Simulation summary

| crystal | system | functional | remark | net number of Ir atoms deposited per unit area per cycle at 100 °C [atoms/nm²] | net number of Ir atoms deposited per unit area per cycle at 200 °C [atoms/nm²] | net number of Ir atoms deposited per unit area per cycle at 300 °C [atoms/nm²] | net number of Ir atoms deposited per unit area per cycle at 400 °C [atoms/nm²] |
|---|---|---|---|---|---|---|---|
| thermal atomic layer deposition of iridium on the Ir(100) surface from IrCp(C2H4)2 followed by CH₃OH | doses: 10 Pa for 2 s then 100 Pa for 10 s, with 5 s purges | a mean-field microkinetic model on r2SCAN+rVV10//rev-vdW-DF2 (worse than guessing on published processes) | this model missed its lab check; the model has no sink for the precursor's carbon, so any that stays limits growth; no growth of Ir, with solid C favoured; that may be false, as this functional puts deposition too far uphill | 0.00 | 0.00 | 0.00 | 0.00 |